DFT results

zinc(II) oxide (ZnO), P substitutional on O (P_O), charge 0, spin 1/2, about C1 symmetry, nucleus: O with 4 Zn at 1.96 to 1.99 Å, 3.29 Å from the atom with the most spin by HSE -> isotropic hyperfine interaction with the oxygen-17 nucleus -12.1 MHz, A_dip(¹⁷O) (A∥ = A_iso + 2A_dip) -5.14 MHz, ¹⁷O quadrupole coupling constant -0.60 MHz, asymmetry parameter η 0.84, Voronoi atomic spin population ρ 0.030 electrons, spin-up minus spin-down s occupation in the atom's PAW sphere 0.002 electrons
tetragonal dihafnium silicide (Hf2Si) [I4/mcm, #140], off-stoichiometric, +0.2 at.% Hf by RPBE + dilute-defect thermodynamics (remark: the same calculation in r2SCAN missed its lab check on diffusion in compounds; a lower path may exist) -> c-axis effective activation energy for diffusion mediated by Hf interstitials at 300 °C, E_f + Em 6.74 eV
an isolated pair of neutral B and Ti atoms, lowest electronic state found, head-on collision, by centre-of-mass energy by scalar-relativistic ωB97M-V (remark: not checked against measurements) -> r_min at 1000 eV 0.3065 angstrom, r_min at 3000 eV 0.1825 angstrom
the reaction BH2OC(CH3)(CHC(CH3)(O))* → acac* + BH2* on Rh(211), acac: acetylacetonate by harmonic transition-state theory on optB88-vdW//rev-vdW-DF2 (remark: the same calculation in rev-vdW-DF2 missed its lab check on barriers) -> lg(k_fwd/s⁻¹) at 200 °C 3.6, lg(k_fwd/s⁻¹) at 300 °C 5.3, lg(k_fwd/s⁻¹) at 400 °C 6.5, log10 of the reverse reaction rate per site in s⁻¹ at unit coverages and 300 °C 4.4, log10 of the reaction probability per gas-surface collision at 300 °C 0.0
methylated amorphous SiO2 with 2.8 Si-CH3/nm² and 1.4 OH/nm² (model of SiOCH), reaction O-H* + Ru(tmm)(CO)3 → O-Ru(CO)3(tmm·H)* (Ru(tmm)(CO)3 = tricarbonyl(trimethylenemethane)ruthenium) at a full inhibitor layer of (dimethylamino)dimethyl(octyl)silane (bound by SiMe2(nOct)(NMe2) + H* → SiC10H23* + C2H7N; 0.7 per nm²), cell footprint 1.45 nm² by rev-vdW-DF2//r²SCAN+rVV10 (remark: not checked against measurements; one patch of a glass that a learned potential made; the slab may have a lower form) -> saddle-point energy relative to the isolated reactants 2.18 eV, Ea from the adsorbed state 2.68 eV, transition-state energy difference between the inhibited and uninhibited surfaces (inhibited − uninhibited, each at its best site) 1.71 eV, final-state energy with products adsorbed, relative to reactants at infinite separation 1.42 eV
non-crystalline HfO2 with 6.7 surface OH groups per square nanometer, reaction [C4H9S]* + MoO2Cl2 → Cl* + [C4H9S]MoO2Cl at a full inhibitor layer of butanethiol (bound by BuSH + OH* → C4H9S* + H2O; 3.3 per nm²), less one molecule per cell,, cell footprint 1.19 nm² by ωB97M-V//r²SCAN+rVV10 (remark: not checked against measurements; one patch of a glass that a learned potential made) -> final-state energy with products adsorbed, relative to reactants at infinite separation -1.02 eV, E(separated products) − E(separated reactants) 0.22 eV
reaction BC* → B* + C* on Al/Co-terminated CoAl(110) by r²SCAN+rVV10//rev-vdW-DF2 (remark: not checked against measurements; the slab's lower magnetic state isn't used) -> ΔE of reaction with adsorbates at infinite separation -0.70 eV
orthorhombic rhodium silicide (RhSi) [Pnma, #62], vacancy-mediated Rh self-diffusion jump, 3.01 Å hop along (0, -0.5, 0.4) in fractional coordinates by r²SCAN + a wind-force scattering model (remark: this method missed its lab check; may be far off, as the crystal has few carriers; its sign is often wrong in transition metals) -> electron-wind coefficient K = Z*_wind ρ for current along the jump (negative for a push along the electron flow) 43 uOhm cm, electron-wind force coefficient K, Z_wind × ρ, b-axis current (minus sign means driven along the electron flow) -205 uOhm cm, electron-wind coefficient K = Z*_wind ρ for current along c (negative for a push along the electron flow) 131 uOhm cm